{"compound": "BaInP(100) surface", "space_group": "Pnma", "system": "7.6 Å film", "method": "optB88-vdW", "E_vac − E_F [eV]": 3.0}
{"compound": "Mn₃Ga₂Al(100) surface", "space_group": "Cmmm", "system": "7.6 Å film", "method": "PBEsol", "E_vac − E_F [eV]": 4.5}
{"compound": "Sr₂PbGe₂(100) surface", "space_group": "Cmmm", "system": "6.0 Å film", "method": "rev-vdW-DF2", "E_vac − E_F [eV]": 3.5}
{"compound": "Mg₂La₃Ag(110) surface", "space_group": "P4/mmm", "system": "11.0 Å film", "method": "PBEsol", "E_vac − E_F [eV]": 3.1}